Simulation summary

rev-vdW-DF2//r²SCAN+rVV10 predicts that a neutral Sb atom on P's site in clean InP(111)A-2×2 (1.80 nm² cell) (remark: r2SCAN+rVV10 missed its lab check) has a ΔE_seg from atomic layer 6 to a fourfold site of atomic layer 2 (top layer = 1), negative if favourable of -0.28 eV, a segregation energy from the sixth atomic layer to the second atomic layer (a threefold site), negative if favourable of -0.66 eV and an E(layer 4) − E(layer 6) of -0.12 eV.